Calculated properties

r²SCAN+rVV10 predicts that FrCu₂IBr₂ (space group No. 11) has an average QTAIM charge of Fr of 0.86 e, an average QTAIM charge of Cu of 0.42 e, an average QTAIM charge of I of -0.38 e and an average QTAIM charge of Br of -0.66 e.
r2SCAN predicts that Ca₃La₂Au₄ (space group No. 14) has an average QTAIM charge of Ca of 1.35 e, an average QTAIM charge of La of 1.44 e and an average QTAIM charge of Au of -1.73 e.
r2SCAN predicts that Rh7Sn3B2 (space group Cmmm) has an average QTAIM charge of Rh of -0.36 e, an average QTAIM charge of Sn of 0.77 e and an average QTAIM charge of B of 0.11 e.
r2SCAN predicts that Ir₃Au₂In₈ (space group No. 65) has an average QTAIM charge of Ir of -1.13 e, an average QTAIM charge of Au of -1.05 e and an average QTAIM charge of In of 0.68 e.